DFT results

compound  symmetry  theory  bulk modulus B0 [GPa]
Al3O5H  C2/c, No. 15  DFT-r2SCAN  243
V5O6  P3112  DFT-r2SCAN  178
ordered FeGe0.2Si0.8  P212121, No. 19  DFT-r2SCAN  182
CrKTe2  R-3m, No. 166  r2SCAN+rVV10  38
RhK2O3  Immm, No. 71  DFT-r2SCAN  52
ZrTi2Mo2N5  C2/m  DFT-r2SCAN  280
Ni4Fe2O11  R3m  r2SCAN+U  154
Th2W2O7  Fd-3m  r2SCAN+U  204
TlH3Br4  R-3c  r2SCAN+rVV10  15
NiMn2Ge2  P-6m2, No. 187  DFT-r2SCAN  111
Ga6CdGeAs8  Imm2, No. 44  DFT-r2SCAN  68
CdHgMg2Te4  R3m, No. 160  r2SCAN+rVV10  41